First-principles data

| Compound | Space group | Method | Remark | Mixing energy relative to Ti3Fe2Pd and Nb3Fe2Pd in the P4/mmm structure [meV atom⁻¹] |
|---|---|---|---|---|
| tetragonal Fe2NbPdTi2 | I4/mmm | DFT-LDA | doubtful: it includes the strain energy of another functional's geometry | -28.60 |